Task: estimate the PET-OMAD-S (machine-learned potential) result for rock-salt ScBi [Fm-3m].
Answer: isotropic shear modulus μ (Hill approximation) 35.04 GPa, Hill Young's modulus EH 87.69 GPa, elastic tensor component C11 146.3 GPa, elastic tensor component C12 15.00 GPa, elastic tensor component C44 22.37 GPa and isotropic Poisson ratio (VRH) 0.251